According to rev-vdW-DF2, subsurface interstitial H under the Al/Ir-terminated IrAl(110) surface (2.0 H atoms/nm², most stable site up to 2.15 Å deep) has a largest atomic displacement in the host lattice of 0.28 Å and an energy cost of distorting the host lattice of 0.32 eV. At the ωB97M-V/C-PCM//B3LYP-D4 level, the aqueous cleavage of the In-O bond of In(OH)2(H2O)-OZn(OH)(H2O)2 (a cluster model of an oxide of In, Ga, Zn or Sn, such as IGZO or ITO) by HF with H3O⁺ (3 further explicit waters, etchant at 1 mol/L, its parts already together, a path on which the metal first binds the new group) (remark: this method missed its lab check; the change with temperature is unreliable; the metal has fewer neighbors than in many solids, so may react far more easily than its film; the metal may hold too few waters; ωB97M-V's barriers on metals are below measured ones; forms with a further bridge, which can be much lower, were left out) shows a base-10 logarithm of the per-bond Eyring rate in s⁻¹ at 80 °C and a pre-associated etchant concentration of 1 mol L⁻¹ of 4.9. At the optB88-vdW//rev-vdW-DF2 level, CH₂C(O)CHC(CH₂)O(ads) → CH₂C(O)CHC(CH)O(ads) + H(ads) on the Rh(111) surface (remark: not checked against measurements) shows an energy change of the surface reaction, each species adsorbed on its own of 0.62 eV. According to r2SCAN+rVV10, an O atom (in a molecule with no bond to the surface; bonded to C; accepting 2 H bonds from O) of intact adsorbed hexafluoroacetylacetone (enol) on a-SiO₂ with OH coverage of 4.1 nm⁻² (coverage 0.69 per nm²) (remark: one small patch, and a learned potential made the glass; the surface is metastable, as it has a lower form) has a d_O-C of 1.24 Å, a shortest HB length rHB (H to acceptor, accepted from O–H) of 1.68 Å and a height h above the top non-H atom of the adsorbate-free slab of 0.1 Å. At the scalar-relativistic MP2 level, the Al + Pd system (two neutral atoms in free space) (lowest electronic state found, relative to the separate atoms) (remark: not checked against measurements) shows a pair interaction energy at an interatomic distance of 1.1 Å of 59.07 eV, a pair interaction energy at an interatomic distance of 1.2 Å of 35.66 eV, a pair interaction energy at an interatomic distance of 1.3 Å of 21.14 eV, a pair interaction energy at an interatomic distance of 1.4 Å of 12.01 eV, a pair interaction energy at an interatomic distance of 1.5 Å of 6.188 eV and a pair interaction energy at an interatomic distance of 1.6 Å of 2.436 eV. At the HSE06//r2SCAN+rVV10 level, AlN(10-10), with one OH on each top Al and one H on each top N, after replacing 2.2 OH per nm² by F (0.93 nm² cell) (remark: the starting surface has a lower form) shows a ΔV_vac relative to the unmodified surface, referenced to the bulk-like potential in the slab interior of 0.49 eV. According to DD-RSH-CAM, substitutional Mo on the In site in InSb (remark: this method missed its lab check) has a most positive stable charge of 1 e and a lowest value of q among the stable charge states of 0.00 e. According to HSE06 on r2SCAN geometries, an H atom (neighbours In at 1.74 Å (which has 5 O); nearest O at 2.88 and 2.96 Å) at interstitial H (charge -1; as H on metal; nearest metals In at 1.7 Å, In at 3.1 Å, In at 3.3 Å, Ga at 3.6 Å and Zn at 3.7 Å) in amorphous oxide with a metal composition of In:Ga:Zn = 3:1:2 (remark: such values missed their lab check, which had only other elements; a learned potential made the glass; usually not the lowest form at this charge) has a C_Q(²H) of 0.057 MHz and an asymmetry ηQ of the quadrupole coupling tensor of 0.05. At the scalar-relativistic LDA level, the Mg + W system (two neutral atoms in free space) (lowest electronic state found, relative to the separate atoms) (remark: not checked against measurements; lacks spin-orbit coupling, which matters here) shows a pair interaction energy at an interatomic distance of 0.9 Å of 161.4 eV, a pair interaction energy at an interatomic distance of 1 Å of 105.4 eV, a pair interaction energy at an interatomic distance of 1.1 Å of 69.52 eV, a pair interaction energy at an interatomic distance of 1.2 Å of 45.23 eV, a pair interaction energy at an interatomic distance of 1.3 Å of 29.65 eV and a pair interaction energy at an interatomic distance of 1.4 Å of 19.83 eV. At the PBEsol on r2SCAN geometries level, W migration by the vacancy mechanism in RuTi (space group Pm-3m) (on Ti's site, paired with a vacancy of Ti) (remark: not checked against measurements) shows a solute–vacancy binding energy (positive = attractive) of 0.21 eV. According to TASK on r2SCAN geometries, InAs (F-43m) at a substitutional Si doping level of 2.8×10²⁰ cm⁻³ (As-site dopant fraction x = 1.56%) (periodic array of neutral dopants, at the undoped r2SCAN+rVV10 lattice, no spin-orbit coupling) (remark: not checked against measurements) has a theoretical band gap Eg of the undoped host of 0.655 eV. According to RPBE//rev-vdW-DF2, surface decomposition of CH₃* to CH₂* + H* on the Al termination of Al₃Ti(110) has a reaction barrier measured from the adsorbed reactant of 1.29 eV. At the RPBE-D3//r2SCAN+rVV10 level, H₂ on hydroxylated rutile SnO₂(110) (4.7 terminal OH, 4.7 bridging OH per nm²) (coverage 0.78 per nm², intact) (remark: not checked against measurements; depends on the slab's thickness) shows an adsorption energy, negative when adsorption is favourable of -0.08 eV. According to harmonic transition-state theory on rev-vdW-DF2, the reaction Mo((CH3)3CN)2(N(CH3)2)N* + H* → Mo((CH3)3CN)2N* + HN(CH3)2* on Mo/N-terminated β-Mo2N(001) (remark: this method missed its lab check on barriers; the program warned about an electronic state) has a log10 k_fwd (s⁻¹ per site, unit coverages) at 200 °C of -3.5, a log10 k_fwd (s⁻¹ per site, unit coverages) at 300 °C of -0.5, a log10 k_fwd (s⁻¹ per site, unit coverages) at 400 °C of 1.5 and a log10 kb (s⁻¹ per site, unit coverages) at 300 °C of 4.4. At the harmonic transition-state theory on r2SCAN+rVV10//rev-vdW-DF2 level, the surface reaction Mo(N(CH₃)₂)3(ads) → Mo(N(CH₃)₂)2(ads) + N(CH₃)₂(ads) on Mo₃Si(110) with Si termination (remark: the same calculation in rev-vdW-DF2 missed its lab check on barriers) shows a base-10 logarithm of the forward reaction rate constant in s⁻¹ at 200 °C of 9.8, a base-10 logarithm of the forward reaction rate constant in s⁻¹ at 300 °C of 10.5, a base-10 logarithm of the forward reaction rate constant in s⁻¹ at 400 °C of 10.9 and a log10 kb (s⁻¹ per site, unit coverages) at 300 °C of 5.7. According to ωB97M-V/SMD//B3LYP-D4 with 12 explicit outer waters, aqueous [Cu(C6H12NO4)(H2O)] (roughly tetrahedral, singlet, ligand bound by 1 alcohol OH, 1 amine N and 1 carboxyl O, protonated at alcohol O and coordinated alcohol O; ligand, in any protonation state: bicinate) has a total intrinsic atomic orbital (IAO) charge on the outer waters of -0.14 e. According to PBEsol on HSE06 geometries, the Si self-interstitial in β-Si₃N₄ (charge -1, spin 1/2, about Cs symmetry, nucleus: Si with 4 N at 1.72 to 1.80 Å, 2.84 Å from the atom with the most spin, mean of 2 alike) (remark: the isotropic part lacks core polarization) has an A_iso(²⁹Si) of -8.60 MHz and an anisotropic ²⁹Si hyperfine constant b (A∥ = a + 2b) of -0.63 MHz. According to r²SCAN, NiAl (space group Pm-3m) (in shear on (112) along [-1-11], other stresses relaxed) has a Ni–Ni distance for the most elongated Ni–Ni neighbor pair under 38.5% shear strain of 3.561 Å, a Ni–Ni distance for the most elongated Ni–Ni neighbor pair under 42% shear strain of 3.607 Å, a Ni–Ni distance for the most elongated Ni–Ni neighbor pair under 45.5% shear strain of 3.652 Å, a Ni–Ni distance for the most elongated Ni–Ni neighbor pair under 49% shear strain of 3.695 Å and a Ni–Ni distance for the most elongated Ni–Ni neighbor pair under 52.5% shear strain of 3.737 Å. According to r²SCAN, a N vacancy next to substitutional Al on the Si site in orthorhombic Si₂N₂O (space group Cmc2₁, No. 36) (charge 0, atom: O with 1 Si at 1.61 Å and 1 Al at 1.67 Å, 1.7 Å from the defect) has a net Bader charge on O in the ground state of -1.63 e and a defect-induced change in the Bader charge on oxygen of 0.01 e. At the rev-vdW-DF2//r2SCAN+rVV10 level, the reaction FC6H4NH2 → C6H5FN* + H* (by N-H scission) on pristine W(110) (1.13 nm² cell) (remark: not checked against measurements) shows an E(adsorbed products) − E(separated reactants) of -3.23 eV. At the PBE0-D3(BJ)//ωB97X-D3(BJ) level, the gas-phase dissociative ionization e⁻ + LaCl2(OMe) → LaCl2⁺ + OCH3 + 2 e⁻ (remark: not checked against measurements) shows a thermochemical onset at 0 K of 10.71 eV. According to r2SCAN-D4/SMD//B3LYP-D4, aqueous-phase scission of the indium–nitrogen bond in In(OH)F(H₂O)-NHIn(OH)₂(H₂O) (a molecular model for InN) by the HF₂⁻ ion (3 further explicit waters, etchant at 1 mol/L, a path on which the metal first binds the new group) (remark: this method missed its lab check; the change with temperature is unreliable; the metal has fewer neighbors than in many solids, so may react far more easily than its film; the metal may hold too few waters; ωB97M-V's barriers on metals are below measured ones; forms with a further bridge, which can be much lower, were left out) has a log10 of the per-bond transition state theory rate in s⁻¹ at 80 °C in 1 M etchant of 2.4. According to r2SCAN+rVV10//rev-vdW-DF2, the reaction CH3CH2CH2CH2* → CH3CH2CH2CH* + H* on Al-terminated θ-CuAl2(001) (remark: the same calculation in rev-vdW-DF2 missed its lab check) has a reaction barrier measured from the adsorbed reactant of 1.42 eV. According to r2SCAN-D4//ωB97X-D3(BJ), the gas-phase dissociative ionization e⁻ + GeCpMe3 → GeCpMe2⁺ + CH3 + 2 e⁻ (remark: not checked against measurements) has a thermochemical onset at 0 K of 8.87 eV. At the PW6B95-D3(BJ)//ωB97X-D3(BJ) level, the protonolysis reaction MoCl₄(g) + HI(g) → MoCl₃I(g) + HCl(g) (remark: the same calculation in ωB97M-V missed its lab check on transition metals' reaction enthalpies) shows a ΔHr(T = 298 K) of -10.6 kJ mol⁻¹. According to PBE0-D3(BJ)//ωB97X-D3(BJ), gaseous GeI (name: iodogermylidyne radical) (remark: not checked against measurements; probably a little low, as the bonds to iodine come out too short) has an EA (vertical) of 1.34 eV and an anion vertical detachment energy of 1.61 eV. According to r²SCAN, a Ga atom (with a share of the trapped electrons; neighbours O at 1.85, 1.91 and 1.95 Å; nearest metal Ga at 2.37 Å; 1.92 Å from the defect) at an O vacancy (charge 0; the missing O was bonded to 3 Ga; nearest metals Ga at 1.7 Å, Ga at 1.9 Å, Ga at 2.4 Å, Ga at 2.8 Å and Zn at 3.3 Å) in a-InGaZnO₄ (cooling rate 3 K/ps) (remark: not checked against measurements; a learned potential made the glass; with the core hole its sign may differ) has an initial-state Ga 1s binding energy relative to the average for gallium in the defect-free film of 0.21 eV and a Ga 1s BE shift (initial state only, same atom, defective minus pristine) of -0.11 eV. At the RPBE level, the asymmetric 48.2° grain boundary (5 -7 1)/(-1 -1 1) (Σ15) in fluorite CoSi2 (remark: not checked against measurements) shows a GB energy of 0.93 J m-2. At the optB88-vdW//rev-vdW-DF2 level, CH₃C(C)CH₃(ads) → CH₃C(C)CH₂(ads) + H(ads) on the Ru(101̄5) surface (remark: not checked against measurements) shows an energy change of the surface reaction, each species adsorbed on its own of -0.68 eV. According to HSE06 (relaxed in HSE06), self-trapped holes (a peroxide at charge +2) in amorphous Ga2O3 (on atoms within a few Å of an O site at the top of the valence band, originally bonded to Ga at 1.76 Å, Ga at 1.83 Å) (remark: a learned potential made the glass; not checked against measurements, and a related check on crystals missed; one site in one model) has an effective electron correlation energy (U) of -0.91 eV. According to r2SCAN+rVV10, parallel-stacked bilayer H-MoTe₂ (AbA BcB) (at -4% biaxial strain, sites lettered from the bottom, anions in capitals) (remark: not checked against measurements) has a bottom-to-top interlayer electron transfer Δn of 0.85 ×10¹² cm⁻². At the r2SCAN+rVV10 level, HfCp(NMe2)3 adsorbed on bare rutile TiO2(110) (coverage 0.87 per nm², intact) (remark: not checked against measurements; depends on the slab's thickness; at best metastable, as a reacted form is lower in r2SCAN+rVV10) shows an adsorption energy, negative when adsorption is favourable of -1.34 eV.